{"formula": "Bi1 Ge1 Sc1 Te4", "sg": "I-4m2, tetragonal", "case": "+3% uniaxial strain along [001]", "xc": "PET-MAD-S 1.6 (machine-learned potential)", "strain energy per atom [meV atom⁻¹]": 6.868, "uniaxial tensile stress (negative in compression) [GPa]": 2.170}
{"formula": "carbon", "case": "isolated sheet, +2% biaxial strain in its plane", "xc": "GFN1-xTB (tight binding)", "strain energy per atom [meV atom⁻¹]": 29.67, "average in-plane stress σ_2D (+ tensile, − compressive) [N/m]": 8.666}
{"formula": "Be12 Ta1", "sg": "I4/mmm, tetragonal", "case": "+4.5% biaxial strain in the (100) plane, other dimensions held", "xc": "GGA-PBEsol", "remark": "doubtful", "strain energy per atom [meV atom⁻¹]": 36.52}
{"formula": "magnesium aluminate", "sg": "Imma, orthorhombic", "case": "+2.4% biaxial strain in the (010) plane, other dimensions held", "xc": "PET-OMat-S (machine-learned potential)", "strain energy per atom [meV atom⁻¹]": 15.76, "average in-plane stress (tensile positive) [GPa]": 10.37}
{"formula": "L10 FeNi", "case": "-1% biaxial strain in the (001) plane", "xc": "GGA-PBEsol", "remark": "doubtful", "strain energy per atom [meV atom⁻¹]": 2.140}
{"formula": "PbCdSSe", "sg": "R3m", "case": "+3% biaxial strain in the (11-20) plane", "xc": "PET-OMAD-S (machine-learned potential)", "strain energy per atom [meV atom⁻¹]": 11.03, "average in-plane stress (tensile positive) [GPa]": 2.334}
{"formula": "C8 Nb1 Si7", "sg": "P3m1, trigonal", "case": "+1.5% biaxial strain in the (0001) plane", "xc": "PET-MAD-S 1.6 (machine-learned potential)", "strain energy per atom [meV atom⁻¹]": 7.783, "average in-plane stress (tensile positive) [GPa]": 7.517}
{"formula": "Ni6 Sb1 Te2", "sg": "I4mm, tetragonal", "case": "+1.12% shear strain between [001] and [100]", "xc": "PET-OMAD-S (machine-learned potential)", "strain energy per atom [meV atom⁻¹]": 0.285, "τ [GPa]": 0.558}
{"formula": "gallium(II) sulfide", "case": "isolated sheet, +3% biaxial strain in its plane", "xc": "rev-vdW-DF2", "remark": "doubtful: the cell isn't fully relaxed", "strain energy per atom [meV atom⁻¹]": 15.11, "average in-plane stress σ_2D (+ tensile, − compressive) [N/m]": 2.659}
{"formula": "As2 Ga1 In3 P2", "sg": "Cm, monoclinic", "case": "+1.6% biaxial strain in the (010) plane, other dimensions held", "xc": "MACE-MPA-0 (machine-learned potential)", "strain energy per atom [meV atom⁻¹]": 5.905, "average in-plane stress (tensile positive) [GPa]": 2.145}
{"formula": "Bi3 Sb1 Te6", "sg": "R3m, rhombohedral", "case": "-2.4% biaxial strain in the (0001) plane, other dimensions held", "xc": "SevenNet-0+D3(BJ) (machine-learned potential)", "strain energy per atom [meV atom⁻¹]": 11.46, "average in-plane stress (tensile positive) [GPa]": -2.493}
{"formula": "Ca4 O8 Pb1 Sn1", "sg": "P2/m, monoclinic", "case": "-3% biaxial strain in the (100) plane", "xc": "PET-OMAD-S (machine-learned potential)", "strain energy per atom [meV atom⁻¹]": 18.46, "average in-plane stress (tensile positive) [GPa]": -7.751}
{"formula": "Pt1 S4 Sn1", "sg": "P2/m, monoclinic", "case": "+1% biaxial strain in the (100) plane", "xc": "PBE+D3(BJ)", "strain energy per atom [meV atom⁻¹]": 2.121, "average in-plane stress (tensile positive) [GPa]": 1.700}
{"formula": "indium phosphide", "case": "-1% biaxial strain in the (001) plane", "xc": "CHGNet 0.3.0 (machine-learned potential)", "strain energy per atom [meV atom⁻¹]": 0.751, "average in-plane stress (tensile positive) [GPa]": -0.406}
{"formula": "α-tin monoxide", "case": "+1.2% biaxial strain in the (001) plane", "xc": "PBE+D3", "strain energy per atom [meV atom⁻¹]": 2.389, "average in-plane stress (tensile positive) [GPa]": 1.751}
{"formula": "N6 Ti1 Zr5", "sg": "Pmmm, orthorhombic", "case": "-3% biaxial strain in the (001) plane, other dimensions held", "xc": "PET-OMat-S (machine-learned potential)", "strain energy per atom [meV atom⁻¹]": 40.19, "average in-plane stress (tensile positive) [GPa]": -19.77}